Simulation summary

GaSiAsSe (P3m1), T = 600 K / r²SCAN+rVV10 / phonon frequency below which 50% of the heat is carried 57 cm-1 / phonon frequency below which 90% of the heat is carried 124 cm-1
potassium mercury oxide K2HgO2 (I4/mmm), T = 300 K / r2SCAN / phonon frequency below which 50% of the heat is carried 36 cm-1 / phonon frequency below which 90% of the heat is carried 128 cm-1
M-fergusonite ErNbO4, T = 600 K / r2SCAN / phonon frequency below which 50% of the heat is carried 71 cm-1 / phonon frequency below which 90% of the heat is carried 385 cm-1
Sr3BN3 (P4/mmm), T = 300 K / r2SCAN / phonon frequency below which 50% of the heat is carried 71 cm-1 / phonon frequency below which 90% of the heat is carried 230 cm-1